r²SCAN-D4//ωB97X-D3(BJ) gives the gas-phase ion-pair formation e⁻ + Sc(NH2)(NEtMe)2 → Sc(NEtMe)2⁺ (rearranged) + NH2⁻ + e⁻ (remark: not checked against measurements) a minimum energy thermochemically required for the reaction at 0 K of 8.38 eV.

r²SCAN+rVV10 gives a Ta atom (in C10H31N5Ta; bonded to 5 N, and to O of the surface) of reacted Ta(NMe2)5 (turned into C10H31N5Ta (with H from the slab, on O)) on hydroxylated monoclinic ZrO2(-111), with 4.5 bridging OH per nm² (coverage 0.75 per nm²) (remark: other products may be lower) a smallest bonded Ta–N distance of 2.00 Å, a length of the longest tantalum–nitrogen bond of 2.36 Å, a Ta(adsorbate)-O(surface) bond distance of 2.13 Å and a height above the topmost non-hydrogen atom of the adsorbate-free surface of 2.9 Å.